- ScNi2In2 [P4/nmm]: r²SCAN (remark: elastically unstable) elastic constant (C11) 87.8 GPa, elastic constant (C12) 123 GPa, elastic constant (C13) 86.1 GPa, elastic constant (C33) 148 GPa, elastic constant (C44) 0.2 GPa, elastic constant (C66) 55.7 GPa
- ZrNi9Sb2 [P4/mmm]: r²SCAN quadrupole coupling size (Sb) 28.2 MHz, highest NQR line (Sb) 8.47 MHz